First-principles data

Q: What does r2SCAN+rVV10 give for Ra4SrBr10 (space group I4/m)?
A: The closest Sr–Br contact distance is 3.24 Å and the closest Ra–Br contact distance is 3.37 Å.

Q: What does r²SCAN give for BiNTi$_{6}$ (space group R$\bar{3}$m, No. 166)?
A: The closest Ti–N contact distance is 2.05 Å and the closest Ti–Bi contact distance is 2.88 Å.

Task: estimate the r²SCAN result for O$_{8}$Ra$_{3}$Ta$_{2}$ (space group R$\bar{3}$m, No. 166).
Answer: closest Ta–O contact distance 1.84 Å and closest Ra–O contact distance 2.67 Å

Q: What does r²SCAN give for Ca2Si (space group Fm-3m)?
A: The closest Ca–Si contact distance is 3.10 Å.

Task: estimate the r²SCAN result for B$_{2}$BaO$_{6}$Sr$_{2}$ (space group C2/m, No. 12).
Answer: closest B–O contact distance 1.37 Å, closest Sr–O contact distance 2.52 Å and closest Ba–O contact distance 2.65 Å

Task: estimate the r²SCAN result for ScYZn (space group P4/nmm, No. 129).
Answer: closest Sc–Zn contact distance 2.77 Å and closest Y–Zn contact distance 2.81 Å

Q: What does r2SCAN+rVV10 give for LiNbS$_{4}$Tl$_{2}$ (space group Fddd, No. 70)?
A: The closest Nb–S contact distance is 2.27 Å, the closest Li–S contact distance is 2.47 Å and the closest Tl–S contact distance is 3.20 Å.

Task: estimate the r²SCAN result for Er2Co12P7 (space group P-6).
Answer: closest Co–P contact distance 2.11 Å and closest Er–P contact distance 2.79 Å

Task: estimate the r2SCAN+rVV10 result for Bi$_{3}$BrLa$_{5}$ (space group P6$_{3}$/mcm, No. 193).
Answer: closest La–Br contact distance 3.17 Å, closest La–Bi contact distance 3.34 Å and distance between nearest lanthanum atoms 3.40 Å

Q: What does r²SCAN give for Ce$_{4}$O$_{4}$Se$_{3}$ (space group C2/m, No. 12)?
A: The closest Ce–O contact distance is 2.33 Å and the distance between nearest selenium atoms is 2.80 Å.

Q: What does r²SCAN give for Bi$_{2}$MgPt$_{2}$Zr (space group I$\bar{4}$2d, No. 122)?
A: The closest Zr–Pt contact distance is 2.75 Å, the closest Pt–Bi contact distance is 2.81 Å and the closest Mg–Pt contact distance is 2.87 Å.

Q: What does r2SCAN+rVV10 give for C15H14N2 (space group Fdd2)?
A: The closest C–H contact distance is 1.08 Å, the closest C–N contact distance is 1.16 Å and the distance between nearest carbon atoms is 1.38 Å.

Q: What does r²SCAN give for NiRhScSi$_{3}$ (space group I4/mmm, No. 139)?
A: The closest Ni–Si contact distance is 2.23 Å, the closest Rh–Si contact distance is 2.36 Å and the closest Sc–Si contact distance is 2.95 Å.

Task: estimate the r²SCAN result for B32 CdLi.
Answer: closest Li–Cd contact distance 2.89 Å and distance between nearest lithium atoms 2.89 Å

Q: What does r²SCAN give for SmAuAs2 (space group Cmce)?
A: The distance between nearest arsenic atoms is 2.53 Å, the closest Au–As contact distance is 2.75 Å and the closest Sm–As contact distance is 2.98 Å.

Task: estimate the r²SCAN result for Mn$_{12}$P$_{7}$ (space group P$\bar{6}$, No. 174).
Answer: closest Mn–P contact distance 2.28 Å

Q: What does r²SCAN give for Ir$_{2}$NTi$_{6}$ (space group C2/m, No. 12)?
A: The closest Ti–N contact distance is 2.05 Å and the closest Ti–Ir contact distance is 2.48 Å.

Q: What does r²SCAN give for AgPd$_{3}$Si$_{4}$Y$_{2}$ (space group P$\bar{4}$m2, No. 115)?
A: The closest Pd–Si contact distance is 2.39 Å, the closest Ag–Si contact distance is 2.52 Å and the closest Y–Si contact distance is 3.15 Å.

Q: What does r²SCAN give for AgNi$_{2}$Y$_{3}$ (space group P4/mmm, No. 123)?
A: The closest Y–Ni contact distance is 2.91 Å and the closest Y–Ag contact distance is 3.13 Å.

Q: What does r²SCAN give for Cu$_{3}$TiZn (space group Cmcm, No. 63)?
A: The distance between nearest copper atoms is 2.47 Å, the closest Ti–Cu contact distance is 2.55 Å and the closest Cu–Zn contact distance is 2.56 Å.

Task: estimate the r²SCAN result for GaRh$_{5}$Y$_{2}$Zn$_{2}$ (space group P4/mbm, No. 127).
Answer: closest Rh–Zn contact distance 2.46 Å, closest Rh–Ga contact distance 2.67 Å and closest Y–Zn contact distance 2.72 Å

Q: What does r²SCAN give for Cr$_{2}$PdS$_{6}$Tl$_{2}$ (space group C2/m, No. 12)?
A: The closest Cr–S contact distance is 2.41 Å, the closest Pd–S contact distance is 2.41 Å and the closest Tl–S contact distance is 3.14 Å.

Task: estimate the r2SCAN+rVV10 result for PbRb$_{4}$S$_{12}$U$_{3}$ (space group Im$\bar{3}$m, No. 229).
Answer: closest U–S contact distance 2.43 Å, closest Pb–S contact distance 2.78 Å and closest Rb–S contact distance 3.68 Å

Task: estimate the r²SCAN result for lanthanum magnesium borate (space group P2$_{1}$/c, No. 14).
Answer: closest B–O contact distance 1.35 Å, closest Mg–O contact distance 2.07 Å and closest La–O contact distance 2.39 Å